Computed values

PBEsol on rescaled r2SCAN geometries predicts that a suspended (100)-oriented film, 0.96 nm in thickness, of Ir (Fm-3m) (5 monolayers) (remark: this method missed its lab check on elements' work functions) has a work function of 5.72 eV.
transition-state theory with Eckart tunneling on r2SCAN-D4//ωB97X-D3(BJ) predicts that the gas-phase protolysis Zn(C2H5)2 + HCl → Zn(C2H5)Cl + C2H6 (remark: the same calculation in ωB97M-V missed its lab check on rates) has a log10 of the high-pressure-limit rate constant (cm³ molecule⁻¹ s⁻¹) at 100 °C of -13.6, a log10 of the high-pressure-limit rate constant (cm³ molecule⁻¹ s⁻¹) at 200 °C of -13.5, a log10 of the high-pressure-limit rate constant (cm³ molecule⁻¹ s⁻¹) at 300 °C of -13.4 and a log10 of the high-pressure-limit rate constant (cm³ molecule⁻¹ s⁻¹) at 400 °C of -13.3.